First-principles data

1. hexagonal ThO(CO$_{3}$) (No. 190): r2SCAN+rVV10 shear modulus 74 GPa, Young modulus 193 GPa
2. Pd5Cd (C2/m): DFT-LDA shear modulus 56 GPa, Young modulus 155 GPa
3. orthorhombic BaLa$_{7}$As$_{6}$SeS (No. 47): r2SCAN+rVV10 shear modulus 41 GPa, Young modulus 102 GPa
4. monoclinic AlHfTaN$_{4}$ (No. 14): r2SCAN meta-GGA shear modulus 173 GPa, Young modulus 430 GPa
5. monoclinic BeIn$_{2}$SiO$_{6}$ (No. 14): r2SCAN meta-GGA shear modulus 78 GPa, Young modulus 203 GPa
6. rhombohedral Lu$_{2}$HfSnS$_{6}$ (No. 146): r2SCAN+rVV10 shear modulus 29 GPa, Young modulus 77 GPa
7. orthorhombic Zr$_{5}$Ge$_{2}$Bi$_{2}$ (No. 64): r2SCAN meta-GGA shear modulus 36 GPa, Young modulus 97 GPa
8. tetragonal MgNiSiO$_{4}$ (No. 91): r2SCAN+U shear modulus 119 GPa, Young modulus 300 GPa
9. hexagonal Nb$_{2}$AsSe$_{2}$ (No. 194): r2SCAN meta-GGA shear modulus 29 GPa, Young modulus 73 GPa
10. trigonal La$_{6}$SiTe$_{5}$ (No. 164): r2SCAN+D4 shear modulus 28 GPa, Young modulus 73 GPa
11. TaFeGe (Pnma): r2SCAN meta-GGA shear modulus 87 GPa, Young modulus 225 GPa
12. PbTa7O19 (C2): r2SCAN meta-GGA shear modulus 55 GPa, Young modulus 150 GPa